- ZrSiSe4 (Cmc21): r2SCAN+rVV10 net moment 0.0 μB per atom
- Ir2SiO6 (P21): r²SCAN net moment 0.0 μB per atom
- Ni3ZrO5 (Pmma, orthorhombic): r2SCAN+U net moment 0.0 μB per atom
- BaCaSi (Pnma): r2SCAN+rVV10 net moment 0.0 μB per atom
- Sc3Ir3SiP2 (P-62m, hexagonal): revTPSS net moment 0.0 μB per atom
- PtWCl6 (P-3): r2SCAN+rVV10 (remark: the magnetic order is undecided) net moment 0.0 μB per atom
- XeBr2 (Pmma, orthorhombic): r2SCAN+rVV10 net moment 0.0 μB per atom
- YCoC (P42/mmc, tetragonal): GGA-PBEsol (remark: the magnetic order is undecided) net moment 0.1 μB per atom
- CoAlB3O7(OH) (P21/m, monoclinic): r²SCAN net moment 0.0 μB per atom
- Ni2CuSi2 (Cmcm, orthorhombic): r²SCAN net moment 0.0 μB per atom
- Hf3P4 (R-3m): r2SCAN+rVV10 net moment 0.0 μB per atom
- Sr2NiN2 (I4/mmm, tetragonal): r2SCAN+rVV10 (remark: the magnetic order is undecided) net moment 0.0 μB per atom
- Sc3TiMnP5 (P3m1): r2SCAN+rVV10 (remark: the magnetic order is undecided) net moment 0.4 μB per atom
- rutile NbO2 (P42/mnm): r²SCAN net moment 0.0 μB per atom
- Ta3N2 (P321, trigonal): r²SCAN net moment 0.0 μB per atom
- ScMoSbO6 (P-1, triclinic): r2SCAN+rVV10 net moment 0.0 μB per atom
- Mn3IrH (P-4m2, tetragonal): r²SCAN net moment 0.0 μB per atom
- HfNi3H (Pm-3m, cubic): r²SCAN (remark: the magnetic order is undecided) net moment 0.1 μB per atom
- NiGa2Sb3 (P21, monoclinic): r2SCAN+rVV10 net moment 0.0 μB per atom
- SrNi2B2 (Cmcm, orthorhombic): r²SCAN net moment 0.0 μB per atom
- Ca6Mg3Al (P21/m, monoclinic): r²SCAN net moment 0.0 μB per atom
- KTlBiF6 (P3, trigonal): r²SCAN net moment 0.0 μB per atom
- Y4MnFe2AlO12 (P21/c): r²SCAN (remark: the magnetic order is undecided) net moment 0.2 μB per atom
- YAl3Se6 (P2, monoclinic): r2SCAN+rVV10 net moment 0.0 μB per atom
- NaLiLu2(NO3)8 (P1): HSE net moment 0.0 μB per atom
- MgRu (I4122): r²SCAN net moment 0.0 μB per atom
- CuSnO3 (P-1, triclinic): r2SCAN+U net moment 0.0 μB per atom
- YMo2N3 (P4/mmm, tetragonal): r²SCAN net moment 0.0 μB per atom
- PdV2S6 (P-31m, trigonal): r²SCAN (remark: the magnetic order is undecided) net moment 0.2 μB per atom
- Ba3HfO5 (Aem2, orthorhombic): r²SCAN net moment 0.0 μB per atom
- SrSb2B2O7 (R32, rhombohedral): r²SCAN net moment 0.0 μB per atom
- BaYCuTe3 (Cmcm): r2SCAN+rVV10 net moment 0.0 μB per atom